compound  symmetry  case  theory  remark  result
Fe6PtPd  #225  -  mBEEF  -  magnetic moment 2.30 Bohr magnetons per atom
YSiNO2  #74  -  HSE06  -  computed smallest direct gap 3.806 eV
Sn2MnSe3S3  #8  -  r2SCAN+rVV10  -  shortest Se–neighbor distance in the first coordination shell 2.519 Å; maximum distance from Se to its first-shell neighbors 2.676 Å
Ag2MnGaSe4  #39  -  SevenNet-0 (machine-learned potential)  -  V/N 26.0 Å3/atom
α-ditantalum carbide  -  -  SevenNet-l3i5 (machine-learned potential)  -  lowest zone-center optical phonon frequency (negative if imaginary) 123.3 1/cm
Sr2HfZrSb4  P2/m  on the lattice of Ca2HfZrSb4  r²SCAN  -  D(E) averaged from about 0.2 eV below to about 0.2 eV above E_F 0.164 states/eV per atom
Sc2Se2Te  #71  ε_biax = +1% in the (001) plane, all other strains zero  HSE06  -  computed smallest direct gap 2.121 eV; directional harmonic mean hole mass ⟨1/m_h*⟩⁻¹ 0.258 m_e; strain-induced change in total energy 2.303 meV per atom; average in-plane stress (σ_xx + σ_yy)/2 (tensile > 0) 1.339 GPa
Ti3CoPt2Si3  #156  +1% isotropic strain within the (0001) plane  PET-OMAD-S (machine-learned potential)  -  strain-induced change in total energy 1.623 meV per atom; average in-plane stress (σ_xx + σ_yy)/2 (tensile > 0) 1.684 GPa
Ba2ZnAl  Imm2  -0.75% biaxial strain in the (100) plane  HSE06  doubtful: the k-mesh, or the interpolation on it, may be too coarse  D(E) averaged from about 0.2 eV below to about 0.2 eV above E_F 0.507 states/eV per atom; Fermi velocity averaged over the Fermi surface 4.403 10⁵ m/s; strain-induced change in total energy 0.752 meV per atom
Zr4VMo5Ir2  #38  shear strain of +3.6% between the [100] and [001] directions  PBEsol  -  computed band gap 0.00 eV
Fe6CN2  #162  at p = 15 GPa  r²SCAN  -  D(E) averaged from about 0.2 eV below to about 0.2 eV above E_F 0.657 states/eV per atom; spin polarization ratio near the Fermi energy -45.20 %; largest single-site spin moment (m_max) 2.396 μB
K2TlInSb2  #8  -  r²SCAN  -  formation energy from the elements -0.43 eV atom⁻¹
molybdenum(III) chloride (MoCl3)  #221  at p = 0.5 GPa  r²SCAN  doubtful: two programs disagree under PBEsol  reflectance R at λ = 589 nm 20.43 %; 589 nm refractive index 0.418; imaginary part of the refractive index at 589 nm 0.300; imaginary part of the refractive index at 193 nm 1.484
LaLuN2  #123  -  r²SCAN  -  incompressibility 150 GPa
UNi4Zn  F-43m  +2.4% biaxial strain in the (001) plane  PBEsol  -  V/N 13.1 Å3/atom
Hf5Fe4Ga  #123  -  r²SCAN  doubtful  spin polarization ratio near the Fermi energy 19.96 %
Li2BaGeSTeSe2  #8  -  HSE06  -  computed smallest direct gap 1.992 eV
Zr2GaB  #166  -  PBEsol  -  formation energy from the elements -0.51 eV atom⁻¹
nickel(II) pyrovanadate (Ni2V2O7)  #15  constrained to the Zn2V2O7 lattice  SOGGA  -  largest single-site spin moment (m_max) 1.515 μB
C8H6N2O2S4  #2  -  EV93  -  computed band gap 1.25 eV
Ta3Ru3Pd2  Pmmm  -0.75% biaxial strain in the (100) plane  PBEsol  -  D(E) averaged from about 0.2 eV below to about 0.2 eV above E_F 0.722 states/eV per atom; strain-induced change in total energy 2.199 meV per atom; average in-plane stress (σ_xx + σ_yy)/2 (tensile > 0) -3.017 GPa
C12H12N2Te2  #2  uniaxial [001] strain of +3%, laterally clamped  PET-OMAD-S+D3(BJ) (machine-learned potential)  -  strain-induced change in total energy 0.583 meV per atom; uniaxial normal stress (compression negative) 0.566 GPa
CsMnFeCl6  #149  -  SOGGA  not the ground state; doubtful: the smearing may have much effect on the result  magnetic moment 1.07 Bohr magnetons per atom
InBSb2  #160  -  PBEsol  -  D(E) averaged from about 0.2 eV below to about 0.2 eV above E_F 0.230 states/eV per atom; Fermi velocity averaged over the Fermi surface 4.695 10⁵ m/s